Computed values

[r2SCAN with independent particles and HSE06's gap, at 589 nm] cubic CsKMg2F6 (Fm-3m), gap: HSE06, wavelength: 589, thickness: 500: refractive index at 589 nm, if that lies below the direct gap = 1.49, birefringence at 589 nm, if that lies below the direct gap = 0.000
[r2SCAN with independent particles and HSE06's gap, at 589 nm] monoclinic Ba5Nb2O10 (C2), gap: HSE06, wavelength: 589, thickness: 500: refractive index at 589 nm, if that lies below the direct gap = 2.11, birefringence at 589 nm, if that lies below the direct gap = 0.011
[r2SCAN with independent particles and HSE06's gap, at 589 nm] hexagonal Al3BC3 (P63/mmc), gap: HSE06, wavelength: 589, thickness: 500: refractive index at 589 nm, if that lies below the direct gap = 2.53, birefringence at 589 nm, if that lies below the direct gap = 0.569
[r2SCAN+rVV10 with independent particles and HSE06's gap, at 589 nm] hexagonal ScAlCO (P63mc), gap: HSE06, wavelength: 589, thickness: 500: refractive index at 589 nm, if that lies below the direct gap = 2.72, birefringence at 589 nm, if that lies below the direct gap = 0.295
[r2SCAN with independent particles and HSE06's gap, at 589 nm] monoclinic ordered Ge0.75Si0.25O2 (P21/c), gap: HSE06, wavelength: 589, thickness: 500: refractive index at 589 nm, if that lies below the direct gap = 1.89, birefringence at 589 nm, if that lies below the direct gap = 0.082
[r2SCAN with independent particles and HSE06's gap, at 589 nm] NaCl-type barium sulfide, gap: HSE06, wavelength: 589, thickness: 500: refractive index at 589 nm, if that lies below the direct gap = 2.18, birefringence at 589 nm, if that lies below the direct gap = 0.000